Simulation summary

NiTa (space group P4/mmm) by HISS → computed band-gap energy 0.00 eV
TaV4W (space group F-43m) by DFT-HSE06 → computed band-gap energy 0.00 eV
2H-tungsten diselenide (space group P63/mmc) by HSE06+D3(BJ) → computed band-gap energy 1.49 eV [experimental value: band gap = 1.2 eV (n-type)]
ZnTi3N (space group Pm-3m) by DFT-r2SCAN → computed band-gap energy 0.00 eV
Hf2NbN3 (space group Immm) by DFT-HSE06 → computed band-gap energy 0.00 eV
GaMg7 (space group Fm-3m) by DFT-HSE06 → computed band-gap energy 0.00 eV
RhNi2Ag3 (space group P4/mmm), on the lattice of RhNi2Zn3 by DFT-r2SCAN → computed band-gap energy 0.00 eV
ZrScP2 (space group R-3m) by LAK → computed band-gap energy 0.00 eV